monoclinic HfO2 (P21/c), Sn on Hf's site next to interstitial N, charge +1, atom: O with 1 N at 1.46 Å, 2 Hf at 2.13 to 2.21 Å and 1 Sn at 2.38 Å, 1.5 Å from the defect; r²SCAN ΔSCF (remark: such values missed their lab check); O 1s core-level shift relative to the same site in the perfect crystal: 2.34 eV; O 1s core-level shift with respect to the site-averaged pristine bulk value: 2.09 eV; initial-state component of the oxygen 1s XPS chemical shift, referenced to the same crystallographic site in the defect-free host: 2.40 eV; screening contribution to the O 1s binding-energy shift with respect to the corresponding site in the pristine crystal: -0.06 eV